DFT results

compound	symmetry	system	method	result
Ir2ZnZr	Fm-3m	on the lattice of ZrCu2Zn	hybrid DFT (HSE06)	calculated band-gap energy 0.00 eV
Bi2CeLi3	P-3m1	+0.75% biaxial strain in the (10-10) plane	DFT-LDA	magnetization M 0.16 Bohr magnetons per atom